| Formula | Symmetry | System | Method | Result |
|---|---|---|---|---|
| C54 titanium disilicide | Fddd, #70 | +2% biaxial strain in the (010) plane | PBEsol | λe-ph 0.288; 300 K electron mean free path 11.01 nm |
| AlB3P2Sb2 | Cmm2 | at 12 GPa | r²SCAN+SOC | calculated energy gap 0.00 eV |